First-principles data

[HSE06-D3(BJ)//r2SCAN+rVV10 with a CCSD(T) cluster correction] low quartz SiO2(10-10) with 7.6 vicinal silanols per square nanometre, etch step (*O)SiF3 + HF(g) → *OH + SiF4(g) (HF breaking the last Si-O back bond; once the site has reacted with 2 HF), 1.31 nm² supercell (remark: not checked against measurements): initial-state adsorption energy Ead (negative for binding) = -0.56 eV, ΔE_rxn with reactants and products at infinite separation = -0.21 eV, ΔE_rxn from isolated reactants to adsorbed products (before desorption) = -0.49 eV, desorption energy E_des of the volatile product = 0.28 eV
[rev-vdW-DF2] reaction Ni(tmeda)Cl2* → Ni(CH3N(CH2)CH2CH2N(CH3)CH3)Cl2* + H* on Al-terminated NiAl(100), tmeda: tetramethylethylenediamine (remark: the program warned about an electronic state; the barrier may be far too high, as the path may not begin at the reactant's lowest pose; it probably has a faster way to split): breaking C-H bond distance at the TS = 2.18 Å, ν_imag of the transition state (magnitude, slab frozen) = 150 1/cm, net Bader charge on the adsorbate in the activated complex = -2.51 e, ZPE correction to the forward barrier = -0.20 eV